DFT results

## otherwise H-terminated Si(110), gain peak (mostly the Si-H stretch of SiH bonded to Ge) in the infrared difference spectrum (after less before, reacting groups only, field normal to the surface, 20 cm-1 line width) of the step SiH2Cl* → SiH* + HCl(g) (at two bonded surface atoms (Ge-SiH2Cl and Ge-H)), supercell cross-section 1.3 nm²
r2SCAN+rVV10 results
remark: the product may have lower forms
harmonic frequency: 2021 cm-1